DFT results

(001) Rb2CoF4 surface in I4/mmm, 6.8 Å film by HSE → maximum site-projected spin moment 2.771 μ_B